We ran B3LYP-D4/C-PCM with no outer waters on [Bi(CH3N5)2(OH)2(H2O)]+ in aqueous media (roughly square pyramidal, singlet, ligand bound by 2 ring N, protonated at ring N ×2; ligand, in any protonation state: 5-aminotetrazolate) and found that its length of the O–H bond to the most positive H atom is 0.970 angstrom, its zero-point energy is 471.3 kJ mol⁻¹ and its CN of Bi is 5.

When aqueous [Sn(HPO4)(OH)(H2O)]⁻ (distorted trigonal pyramidal, singlet, ligand bound by 1 phosphoryl O, protonated at phosphoryl O; ligand, in any protonation state: phosphate) is calculated with B3LYP-D4/C-PCM with no outer waters, the length of the O–H bond to the most positive H atom is 0.972 angstrom, the zero-point energy is 167.6 kJ mol⁻¹ and the CN of Sn is 3.